DFT results

r2SCAN + T-matrix run on diamond-cubic Ge (Fd-3m), Nb substitutional, charge state +1, Nb relaxed off-center, resembling an interstitial–vacancy pair (remark: not checked against measurements; rough, as its electronic state depends on the k-points) finished: lowest resonant phonon-scattering frequency (sharp or broad, from the scattering phase shifts) = 1.7 THz
optB88-vdW on rev-vdW-DF2 geometries run on bare (10-10) surface of AlN, ordered monolayer of the alcohol C12H26O (R-OH → RO* + H*, R = dodecyl, H* on a surface anion), coverage 2.59 molecules nm⁻², 2 per surface cell (remark: this kind of calculation missed its lab check; such changes were mostly too negative) finished: change in work function on coating (the step in the vacuum level, with no band bending) = -0.26 eV
LAK on r2SCAN geometries run on amorphous mixed oxide of indium, gallium and zinc in the atomic proportions 1:4:1, Ga atom (bonded to 5 O; 1.97 Å from the defect) at an O vacancy (charge +2; the missing O was bonded to 1 In, 1 Ga and 1 Zn; nearest metals Ga at 2.0 Å, Zn at 2.3 Å, In at 2.8 Å, Ga at 3.1 Å and Zn at 3.1 Å) (remark: such values missed their lab check; a learned potential made the glass; includes a lasting rearrangement of the glass) finished: quadrupole coupling C_Q of ⁷¹Ga = 21.8 MHz
PBE0-D3(BJ) on r2SCAN+rVV10 geometries run on glassy SnO2, one Kr atom, at the minimum-energy site of one simulation cell, centre 2.28 Å from the closest atom of the guest-free glass, closest contact Kr···O = 2.65 Å (remark: not checked against measurements; a learned potential made the glass) finished: solution energy (from the free gas, negative if bound) = 1.60 eV
rev-vdW-DF2 run on H adatom on I-precovered, Al-terminated Al3Ti(110) (6.4 I/nm²), surface cell area 1.4 nm² (remark: the layer has a lower arrangement that the search missed) finished: net Bader charge on the adsorbate = -0.84 e, work function change on adsorption = 0.03 eV, highest harmonic wavenumber of the adsorbate = 1380 cm-1
rev-vdW-DF2//r2SCAN+rVV10 run on ZnEt2 adsorbed on 4H-SiC(000-1), with one H on each top C atom, molecular adsorbate, areal density 1.02 nm⁻² (remark: not checked against measurements) finished: adsorption energy (negative if bound) = -0.45 eV
rev-vdW-DF2 run on elementary step HCHO* → HCO* + H* on CO-covered Ir(111) with 7.8 preadsorbed CO per nm², surface cell area 1.03 nm² (remark: this method missed its lab check on clean surfaces' barriers; the layer rearranges into a higher form than its reference, and a lower one may exist; any barrier to entering the layer is left out; the saddle is mainly another motion than the bond's breaking) finished: energy of the transition state relative to the gas-phase reactant = -0.52 eV
r²SCAN run on interstitial H near the interface of GeO2 on Ge(001), 0.3 Å into the amorphous GeO2 from interface 2, bonded to 1 O at charge +1, bonded to 1 O at charge -1 (remark: one site in one model; one charge is only metastable; includes a wider rearrangement of the stack; the H stays a proton, with its electrons on the stack's own atoms; the same calculation in HSE06 missed its lab check) finished: transition level above valence band of Ge (+1/-1) = 0.39 eV